Computed values

an O vacancy near the interface of HfO2/SiO2 on the Si(001) substrate (1.7 Å into the amorphous SiO2 from interface 3, the second interface of SiO2 with HfO2, at a site bonded to 2 Si) was studied in HISS (remark: one site in one model; a metastable level in HSE06; not converged with the cell's size; the same calculation in HSE06 missed its lab check), where its Et − Ev (+2/+1), Si equals 1.09 eV.